DFT results

NaMgRbTe2 (space group No. 119) by GGA-PBEsol -> elastic constant C33 28.41 GPa, elastic constant C44 3.58 GPa, polycrystalline Poisson's ratio ν (Hill average) 0.313, polycrystalline longitudinal sound velocity 2.675 km s⁻¹, polycrystalline shear wave velocity 1.395 km s⁻¹, θ_D from the mean sound velocity 143.5 K
Ag4NiSc5 (space group No. 123) by GGA-PBEsol -> elastic constant C33 114.0 GPa, elastic constant C44 47.34 GPa, polycrystalline Poisson's ratio ν (Hill average) 0.348, polycrystalline longitudinal sound velocity 4.668 km s⁻¹, polycrystalline shear wave velocity 2.251 km s⁻¹, θ_D from the mean sound velocity 285.0 K
cadmium gallate (space group No. 160) by GGA-PBEsol -> elastic constant C33 282.9 GPa, elastic constant C44 44.42 GPa, polycrystalline Poisson's ratio ν (Hill average) 0.359, polycrystalline longitudinal sound velocity 6.034 km s⁻¹, polycrystalline shear wave velocity 2.830 km s⁻¹, θ_D from the mean sound velocity 420.8 K
Sc4ZnC2Pb (space group P-6m2) by GGA-PBEsol -> elastic constant C33 125.1 GPa, elastic constant C44 26.33 GPa, polycrystalline Poisson's ratio ν (Hill average) 0.291, polycrystalline longitudinal sound velocity 5.015 km s⁻¹, polycrystalline shear wave velocity 2.723 km s⁻¹, θ_D from the mean sound velocity 348.1 K
Sc4ZrCd5 (space group P4/mmm) by HSE -> elastic constant C33 96.38 GPa, elastic constant C44 69.88 GPa, polycrystalline Poisson's ratio ν (Hill average) 0.283, polycrystalline longitudinal sound velocity 4.500 km s⁻¹, polycrystalline shear wave velocity 2.475 km s⁻¹, θ_D from the mean sound velocity 293.4 K
Co3Nb4 (space group No. 191) by GGA-PBEsol -> elastic constant C33 437.4 GPa, elastic constant C44 81.32 GPa, polycrystalline Poisson's ratio ν (Hill average) 0.283, polycrystalline longitudinal sound velocity 6.422 km s⁻¹, polycrystalline shear wave velocity 3.531 km s⁻¹, θ_D from the mean sound velocity 484.7 K
HfAgSi2 (space group P4/nmm) by GGA-PBEsol -> elastic constant C33 185.5 GPa, elastic constant C44 83.92 GPa, polycrystalline Poisson's ratio ν (Hill average) 0.262, polycrystalline longitudinal sound velocity 5.218 km s⁻¹, polycrystalline shear wave velocity 2.962 km s⁻¹, θ_D from the mean sound velocity 387.2 K
Ni3Pt3GeSi5 (space group No. 99) by r²SCAN -> elastic constant C33 393.9 GPa, elastic constant C44 89.09 GPa, polycrystalline Poisson's ratio ν (Hill average) 0.325
Ba2GeTe3 (space group P-3m1) by r²SCAN -> elastic constant C33 59.37 GPa, elastic constant C44 30.97 GPa, polycrystalline Poisson's ratio ν (Hill average) 0.272, polycrystalline longitudinal sound velocity 3.487 km s⁻¹, polycrystalline shear wave velocity 1.952 km s⁻¹, θ_D from the mean sound velocity 192.3 K
BaCaPBr (space group R-3m) by r²SCAN -> elastic constant C33 18.27 GPa, elastic constant C44 20.58 GPa, polycrystalline Poisson's ratio ν (Hill average) 0.284, polycrystalline longitudinal sound velocity 3.351 km s⁻¹, polycrystalline shear wave velocity 1.841 km s⁻¹, θ_D from the mean sound velocity 188.4 K
Ni4S (space group No. 114) by GGA-PBEsol -> elastic constant C33 295.1 GPa, elastic constant C44 70.48 GPa, largest normal-mode wavenumber at the simulation cell's Brillouin-zone center 406.4 cm^-1, polycrystalline Poisson's ratio ν (Hill average) 0.344, polycrystalline longitudinal sound velocity 6.053 km s⁻¹, polycrystalline shear wave velocity 2.952 km s⁻¹
Hg3Ir2Sc3 (space group No. 189), on the lattice of Sc3Ir2Ag3 by HSE -> elastic constant C33 218.4 GPa, elastic constant C44 55.56 GPa, polycrystalline Poisson's ratio ν (Hill average) 0.314, polycrystalline longitudinal sound velocity 4.160 km s⁻¹, polycrystalline shear wave velocity 2.167 km s⁻¹, θ_D from the mean sound velocity 272.8 K
Ni3Ti4 (space group No. 191) by r²SCAN -> elastic constant C33 268.0 GPa, elastic constant C44 58.36 GPa, polycrystalline Poisson's ratio ν (Hill average) 0.285, polycrystalline longitudinal sound velocity 6.555 km s⁻¹, polycrystalline shear wave velocity 3.591 km s⁻¹, θ_D from the mean sound velocity 499.9 K
AlZn2AgTe4 (space group No. 121) by GGA-PBEsol -> elastic constant C33 67.46 GPa, elastic constant C44 28.11 GPa, polycrystalline Poisson's ratio ν (Hill average) 0.318, polycrystalline longitudinal sound velocity 3.737 km s⁻¹, polycrystalline shear wave velocity 1.930 km s⁻¹, θ_D from the mean sound velocity 209.6 K
Ta4V2C3N3 (space group No. 156), on the lattice of V2W4C3N3 by r²SCAN -> elastic constant C33 917.9 GPa, elastic constant C44 172.8 GPa, polycrystalline Poisson's ratio ν (Hill average) 0.272, polycrystalline longitudinal sound velocity 7.340 km s⁻¹, polycrystalline shear wave velocity 4.106 km s⁻¹, θ_D from the mean sound velocity 634.5 K
MgBeMn2Te4 (space group R3m) by r²SCAN (remark: not the ground state) -> elastic constant C33 82.52 GPa, elastic constant C44 12.29 GPa, highest spin magnetic moment among all atomic sites 4.586 Bohr magnetons, polycrystalline Poisson's ratio ν (Hill average) 0.344, polycrystalline longitudinal sound velocity 3.750 km s⁻¹, polycrystalline shear wave velocity 1.828 km s⁻¹